Crystal & Space group & System & Method & Remark & Result & observed \\
\hline
ordered Hg$_{0.4}$Zn$_{0.6}$S$_{0.8}$Se$_{0.2}$ & Imm2 & - & DFT (r2SCAN) & - & wavenumber of the lowest-lying optical phonon at the Brillouin zone centre (negative if imaginary) 20.86 cm-1; mean κ$_{lat}$ (T = 300 K) 1.794 W/m·K; isotopically pure lattice thermal conductivity κ$_{pure}$ at 300 K, averaged over x, y and z 1.830 W/m·K & - \\
PdRuZr$_{2}$ & Fm$\bar{3}$m & - & hybrid DFT (HSE06) & - & E$_{f}$ -0.72 eV atom⁻¹ & - \\
rock-salt strontium oxide & Fm$\bar{3}$m & uniaxial strain ∥ [111]: -0.8% & DFT (r2SCAN) & - & static dielectric constant κ 16.8 & unstrained SrO (cubic, Fm-3m): static permittivity 13.3 \\
Cu$_{5}$Cr & Cmmm & - & SOGGA & not the ground state & E$_{f}$ 0.19 eV atom⁻¹ & - \\
ErZrTi2P2 & I4mm & - & PET-OMat-S (machine-learned potential) & - & E$_{f}$ -1.12 eV atom⁻¹ & - \\
Zn$_{3}$AuCa & I4mm & - & WC & - & N(E) within ~0.2 eV of E$_{F}$ 0.446 states/eV per atom & - \\
CaGeF$_{6}$ & R$\bar{3}$ & - & HSEsol+SOC & - & stiffness matrix element C33 39.20 GPa; stiffness matrix element C44 22.86 GPa; VRH Poisson's ratio -0.036; polycrystalline longitudinal sound velocity 3.189 km s⁻¹; shear sound speed (polycrystalline) 2.294 km s⁻¹; θ$_{D}$ from the mean sound velocity 296.3 K & - \\
ordered KBr$_{0.5}$Cl$_{0.5}$ & P$\bar{6}$m2 & - & AFQMC & - & energy of cohesion 3.154 eV atom⁻¹ & - \\